Computed values

r²SCAN gives Y8P4S3 in C2/m a bare plasma frequency ω_pl of 3.04 eV, an rms Fermi velocity ⟨v_F²⟩^(1/2) of 4.25 ×10⁵ m/s, a ρ_0 × λ of 25.9 ×10⁻¹⁶ Ω m², a lowest free-carrier plasma energy of 2.90 eV, a maximum Drude plasma frequency of 3.17 eV and an electrical resistivity times electron mean free path (ρ·λ) for transport along the best axis of 24.0 ×10⁻¹⁶ Ω m².

r²SCAN predicts that Cu8Au4Ga in Pmm2 has a bare plasma frequency ω_pl of 5.60 eV, an rms Fermi velocity ⟨v_F²⟩^(1/2) of 8.20 ×10⁵ m/s, a ρ_0 × λ of 14.1 ×10⁻¹⁶ Ω m², a lowest free-carrier plasma energy of 4.99 eV, a maximum Drude plasma frequency of 6.21 eV and an electrical resistivity times electron mean free path (ρ·λ) for transport along the best axis of 11.7 ×10⁻¹⁶ Ω m².

r²SCAN gives Ba4AgSn in C2/c a bare plasma frequency ω_pl of 1.38 eV, an rms Fermi velocity ⟨v_F²⟩^(1/2) of 2.07 ×10⁵ m/s, a ρ_0 × λ of 60.6 ×10⁻¹⁶ Ω m², a lowest free-carrier plasma energy of 0.79 eV, a maximum Drude plasma frequency of 1.73 eV and an electrical resistivity times electron mean free path (ρ·λ) for transport along the best axis of 41.7 ×10⁻¹⁶ Ω m².

r²SCAN gives MgPd4Sn5 in C2/m a bare plasma frequency ω_pl of 4.63 eV, an rms Fermi velocity ⟨v_F²⟩^(1/2) of 6.96 ×10⁵ m/s, a ρ_0 × λ of 17.0 ×10⁻¹⁶ Ω m², a lowest free-carrier plasma energy of 4.44 eV, a maximum Drude plasma frequency of 4.76 eV and an electrical resistivity times electron mean free path (ρ·λ) for transport along the best axis of 15.9 ×10⁻¹⁶ Ω m².

r²SCAN predicts that Sc3Co2 in P-3m1 has a bare plasma frequency ω_pl of 2.54 eV, an rms Fermi velocity ⟨v_F²⟩^(1/2) of 2.56 ×10⁵ m/s, a ρ_0 × λ of 21.6 ×10⁻¹⁶ Ω m², a lowest free-carrier plasma energy of 2.46 eV, a maximum Drude plasma frequency of 2.71 eV and an electrical resistivity times electron mean free path (ρ·λ) for transport along the best axis of 19.1 ×10⁻¹⁶ Ω m².

r²SCAN gives MgGaSi in Pnma a bare plasma frequency ω_pl of 5.79 eV, an rms Fermi velocity ⟨v_F²⟩^(1/2) of 9.23 ×10⁵ m/s, a ρ_0 × λ of 15.0 ×10⁻¹⁶ Ω m², a lowest free-carrier plasma energy of 3.59 eV, a maximum Drude plasma frequency of 7.13 eV and an electrical resistivity times electron mean free path (ρ·λ) for transport along the best axis of 10.6 ×10⁻¹⁶ Ω m².

r²SCAN predicts that Ni15PtZn4 in P4/mmm has a bare plasma frequency ω_pl of 4.14 eV, an rms Fermi velocity ⟨v_F²⟩^(1/2) of 3.13 ×10⁵ m/s, a ρ_0 × λ of 11.7 ×10⁻¹⁶ Ω m², a lowest free-carrier plasma energy of 3.59 eV, a maximum Drude plasma frequency of 4.39 eV and an electrical resistivity times electron mean free path (ρ·λ) for transport along the best axis of 10.1 ×10⁻¹⁶ Ω m².

r²SCAN gives V3As2 in P4/m a bare plasma frequency ω_pl of 1.58 eV, an rms Fermi velocity ⟨v_F²⟩^(1/2) of 1.80 ×10⁵ m/s, a ρ_0 × λ of 39.3 ×10⁻¹⁶ Ω m², a lowest free-carrier plasma energy of 1.40 eV, a maximum Drude plasma frequency of 1.88 eV and an electrical resistivity times electron mean free path (ρ·λ) for transport along the best axis of 29.4 ×10⁻¹⁶ Ω m².